First-principles data

## tetragonal TaPd2(001) surface (I4/mmm), 4.2 Å film
r2SCAN results
surface energy: 2.2 J/m²

## orthorhombic SrMg2CrN4(010) surface (Pmn21), 11.2 Å film
HSE06 results
surface energy: 1.1 J/m²